Simulation summary

With DFT-PBEsol, we obtain for a Tl-on-In substitution (TlIn) in indium chromium oxide (InCrO$_{2}$) (space group R-3m) (1 out of 7) a density of states within about 0.4 eV of the Fermi level of 0.401 states/eV per atom, a spin polarisation near the Fermi level of 76.25 %, a net spin moment of the cell of 19.59 μB and a largest spin moment on one atom of 2.465 μB. With DFT-r2SCAN, we obtain for a Na-on-Mg substitution (NaMg) (site 2 of 2) in magnesium cadmium oxide (Mg$_{3}$CdO$_{4}$) (space group Pmn2$_{1}$) (1 out of 12) a lattice constant a of 6.800 Å, a lattice constant b of 5.858 Å, a lattice constant c of 5.235 Å, a mean distance from the doped site to its 4 nearest neighbours of 2.241 Å and a change in volume per atom of 1.794 %. Calculations on a neutral vacant Zn site (VZn) (site 6 of 7) in Zn$_{7}$S$_{2}$Se$_{5}$ (space group Cm) (42-atom cell, μ$_{i}$ = μ$_{i}$(pure element)) with WC (remark: doubtful: it includes the strain energy of another functional's geometry) yield a formation energy of 3.96 eV. Calculations on the (11-20) surface of HgZn$_{4}$S$_{2}$Te$_{3}$ (space group R3m) (4.1 Å thick film) with DFT (LDA) (remark: doubtful: it includes the strain energy of another functional's geometry) yield a surface energy of 0.37 J/m². With DFT-HSE06, we obtain for a neutral H interstitial (H$_\text{i}$) in intermetallic WPt$_{12}$ (space group Im-3) (W-rich limit, 26-atom supercell) (remark: doubtful: it includes the strain energy of another functional's geometry) a formation energy of 0.02 eV. With DFT-PBEsol, we obtain for a (11-20) film of CdInPSe (about 8 Å thick (on the ordered crystal's own axes)) an electron affinity of 4.17 eV. Calculations on InAl$_{2}$PSb$_{2}$ (space group Imm2) with DFT-r2SCAN yield a theoretical band gap of 1.23 eV. With DFT-r2SCAN, we obtain for the (11-20) surface of Sn2Ge3SeTe4 (space group R3m) (4.3 Å film) an ionization potential of 4.97 eV.